fcc Ag, palladium–vacancy pair moving on the silver sublattice, path: the lowest for long-range travel | DFT (PBEsol) | migration energy 1.13 eV
surface V vacancy on C40-VSi$_{2}$(11-20) with Si/V termination, ideal surface with the energetically preferred termination | RPBE (remark: the same calculation in r2SCAN missed its lab check on pure metals' adatoms; a lower form of the defect may exist; uses lower magnetic states in which it wasn't relaxed; this ideal face wouldn't be stable in equilibrium) | migration barrier across [001] 1.95 eV | activation energy Q for diffusion transverse to [001], formation plus migration, at exact stoichiometry and 300 °C 2.20 eV
lutetium vacancy defect at the (110)-oriented surface of CrB-type LuSi terminated by silicon atoms, ideal surface with the energetically preferred termination | DFT (PBEsol) (remark: the same calculation in r2SCAN missed its lab check on pure metals' adatoms; its lowest form is 2 × Si vacancy plus Lu vacancy plus 2 × Si adatom; a lower path may exist; a lower form of the defect may exist; uses lower magnetic states in which it wasn't relaxed) | migration energy barrier in the [001] direction 2.35 eV | ΔE$_{f}$ + ΔE$_{m}$ for diffusive transport along [001], stoichiometric crystal at 300 °C 3.55 eV | energy barrier for migration parallel to [001] from the lowest metastable minimum on the path 1.29 eV | migration barrier across [001] 4.35 eV | activation energy Q for diffusion transverse to [001], formation plus migration, at exact stoichiometry and 300 °C 5.55 eV | saddle-point energy for hopping across [001], referenced to the unreconstructed defect 3.29 eV
monoclinic HfO2 [P21/c], In migration by the interstitial mechanism, path: the lowest for long-range travel within one plane, charge +1 | DFT (PBEsol) (remark: not checked against measurements) | migration energy 2.11 eV
4H-SiC [P63mc], P migration by the interstitial mechanism, path: the lowest for long-range travel within one plane, charge +3 | hybrid DFT (HSE06) (remark: not checked against measurements) | migration energy 1.23 eV
NiSi (nickel silicide) [Pnma, #62], $\mathrm{Sn_{i}}$ diffusion, cell setting with b < a < c | DFT (r2SCAN) (remark: not checked against measurements) | activation energy for migration in the [010] direction 1.74 eV | migration barrier in all three dimensions 2.27 eV | formation energy of the highest transition state for Sn migration, referenced to bulk Sn 6.07 eV
Ti$_{2}$CN [I4$_{1}$/amd, #141], $\mathrm{Mo_{i}}$ diffusion, atomically ordered alloy | HSE06 on r2SCAN geometries (remark: not checked against measurements; a hybrid on so coarse a k-mesh is unreliable in a metal) | migration energy in the (001) plane 1.14 eV
Cu vacancy on Al-terminated θ-CuAl2(211), ideal surface with the energetically preferred termination | DFT (r2SCAN) (remark: this method missed its lab check on pure metals' adatoms; its lowest form is Al vacancy plus Al on Cu's site; a lower path may exist; this ideal face wouldn't be stable in equilibrium) | migration energy barrier in the [-111] direction 1.78 eV | ΔE$_{f}$ + ΔE$_{m}$ for diffusive transport along [-111], stoichiometric crystal at 300 °C 2.28 eV | E$_{saddle}$ (along [-111], relative to the unreconstructed defect) 1.76 eV
fcc Ir [Fm-3m, #225], aluminum–vacancy pair moving on the iridium sublattice, path: the lowest for long-range travel | RPBE | migration energy 2.25 eV
body-centered cubic Mo, nickel–vacancy pair moving on the molybdenum sublattice, path: the lowest for long-range travel | DFT (PBEsol) | migration energy 1.14 eV
TiSi$_{2}$ (titanium silicide) [Fddd, #70], $\mathrm{Sn_{i}}$ diffusion, lattice constants ordered as a < b < c | RPBE on r2SCAN geometries (remark: not checked against measurements) | activation energy for migration in the [10-1] direction 1.56 eV | migration barrier in all three dimensions 1.81 eV | formation energy of the highest transition state for Sn migration, referenced to bulk Sn 5.16 eV | E$_{int}$ − E$_{min}$, with E$_{int}$ for the true interstitial and E$_{min}$ for the lowest-energy form, on a host site 2.94 eV | interstitial migration energy E$_{m}$ along a path that never takes a substitutional site 2.12 eV
intermetallic TiAl$_{3}$ [I4/mmm, #139], vacancy-mediated migration of silver, on the Al sublattice, in a pair with one Al vacancy | DFT (r2SCAN) (remark: not checked against measurements; activation energies built on it missed their lab check) | migration energy in the (001) plane 1.24 eV | upper limit on the migration energy for diffusion in all three dimensions 1.92 eV | E$_{saddle}$,max (solute hops) − E$_{min}$ (solute–vacancy pair) 1.24 eV